Simulation summary

According to r2SCAN+rVV10, monoclinic AlIn2AsSe3 (Cm) (at 300 K) has a lattice thermal conductivity (kL) of 4.7 W/(m·K), a lattice thermal conductivity κl in the absence of isotopic disorder of 4.8 W/(m·K), a phonon thermal conductivity for a grain size of 100 nm of 3.0 W/(m·K), a thermal diffusivity α (lattice only) of 3.3 mm²/s, a CV/V of 1.42 MJ/(m³ K) and a heat-capacity-weighted anharmonic linewidth-to-frequency ratio in percent of 1.0.
At the r2SCAN and r2SCAN+rVV10 level, monoclinic GaAgTe2 (P21/c) shows a highest polar LO phonon frequency of 235 1/cm.
At the DFT (r2SCAN) level, orthorhombic Ta3N5 shows a temperature coefficient of the conduction band edge at 300 K (fixed lattice) of 0.00 meV/K, a fixed-lattice zero-point renormalisation of the conduction band edge of -65 meV and a CBM renormalization at 300 K without thermal expansion of -62 meV.
According to r2SCAN+rVV10 and r2SCAN, orthorhombic PO2F (P212121) has a maximum e33 over all directions of 0.07 C m⁻², a largest longitudinal piezoelectric charge coefficient of 1.4 pC/N, an absolute value of the hydrostatic piezoelectric modulus dh of 0.0 pC/N, a maximum g33 over all directions of 35.3 mV m/N, a highest thickness coupling coefficient k_t² of 0.3 % and a largest thin-film piezoelectric coefficient e31,f of 0.15 C m⁻².
At the HSE06+SOC level, tetragonal HgAg2SiSe4 (I-42m) shows an intrinsic carrier density at 600 K of 3.1e+15 per cm³ and an intrinsic carrier density at 900 K of 1.3e+17 per cm³.
According to HSE06+SOC, p-type transport in tetragonal Pt4Zr2HfSb4 (I-42m) has a Seebeck coefficient at 900 K and a carrier concentration of 1e+18 cm⁻³ of 690 μV/K, a Seebeck coefficient at 900 K and a carrier concentration of 1e+19 cm⁻³ of 503 μV/K, a Seebeck coefficient at 900 K and a carrier concentration of 1e+20 cm⁻³ of 309 μV/K and a Seebeck coefficient at 900 K and a carrier concentration of 1e+21 cm⁻³ of 134 μV/K.
At the DFT (r2SCAN) level, cubic HfMg6S8 (Fm-3m) shows a highest polar LO phonon frequency of 384 1/cm.
According to DFT (r2SCAN), YAuIn (P-62m) has a F_vib including zero-point energy at 50 K of 19 meV per atom, a F_vib including zero-point energy at 100 K of 12 meV per atom, a F_vib including zero-point energy at 200 K of -15 meV per atom, a F_vib including zero-point energy at 298 K of -55 meV per atom, a F_vib including zero-point energy at 600 K of -220 meV per atom and a F_vib including zero-point energy at 1000 K of -499 meV per atom.
At the r2SCAN+U level, monoclinic MnSnP2O8 (P21/m) shows a per-axis rms displacement of Mn atoms from equilibrium at 298 K of 0.089 Å, a per-axis rms displacement of Sn atoms from equilibrium at 298 K of 0.072 Å, a per-axis rms displacement of P atoms from equilibrium at 298 K of 0.075 Å and a per-axis rms displacement of O atoms from equilibrium at 298 K of 0.095 Å.
At the DFT (r2SCAN) level, monoclinic MoTl2O4 (C2) shows a C46 of -1.9 GPa.
At the HSE06+SOC level, TeSe2 (R-3m) shows an intrinsic carrier density at 300 K of 2.6e+16 per cm³, an intrinsic carrier density at 600 K of 1.6e+18 per cm³ and an intrinsic carrier density at 900 K of 8.2e+18 per cm³.
At the HSE06+SOC level, conduction electrons in orthorhombic Al2Se2S (Imm2) shows a Seebeck coefficient at 900 K and a carrier concentration of 1e+18 cm⁻³ of -604 μV/K, a Seebeck coefficient at 900 K and a carrier concentration of 1e+19 cm⁻³ of -408 μV/K, a Seebeck coefficient at 900 K and a carrier concentration of 1e+20 cm⁻³ of -226 μV/K and a Seebeck coefficient at 900 K and a carrier concentration of 1e+21 cm⁻³ of -89 μV/K.